DFT results

r2SCAN+rVV10 with HSE06 band edges predicts that the rhombohedral NaLuS2 (0001)/orthorhombic ScAlN2 (110) [wurtzite (10-10)] heterointerface has a valence-band edge of NaLuS2 above that of ScAlN2 of 0.66 eV and a conduction-band edge of NaLuS2 above that of ScAlN2 of -0.30 eV.
r2SCAN+rVV10 with HSE06 band edges predicts that Pm-3m NiAl(110) on C2/c Nb2O5(001) (remark: this method failed a lab check: a barrier's change between two metals on one substrate) has a φ_Bn of 0.25 eV and a φ_Bp of 3.85 eV.
a dielectric-dependent hybrid + SOC gives a KxNa1−xNbO3 (x = 0.5)/NaxAg1−xTaO3 (x = 0.5) heterostructure (substrate: SrTiO3(001)) a valence-band edge of K0.5Na0.5NbO3 above that of Na0.5Ag0.5TaO3 of -0.474 eV, a calculated energy gap of K0.5Na0.5NbO3 of 3.110 eV and a calculated energy gap of Na0.5Ag0.5TaO3 of 3.477 eV.
r2SCAN+rVV10 predicts that cubic HfO2 (110)/chalcopyrite CuAlTe2 (110) has an interface separation energy of 1.20 J/m^2, a shortest distance across the interface of 1.70 angstrom and an interfacial dipole shift of -2.31 eV.